Simulation summary

Within r2SCAN meta-GGA, a dilute Zr impurity in alpha-tantalum metal (remark: it replaces Ta) is found to have an impurity solution energy relative to its pure element of 0.61 eV, a ΔH_sol at saturation of 0.61 eV, a volume change ΔV of 4.1 Å³ per solute atom and a strongest impurity–vacancy binding energy (vacancy on a neighbouring site) of 0.54 eV.

Within r2SCAN meta-GGA, a dilute Fe impurity in TiCoSi (Pnma) (remark: it replaces Co; with a chemical potential of -0.7 eV for the replaced atom) is found to have an impurity solution energy relative to its pure element of -0.09 eV.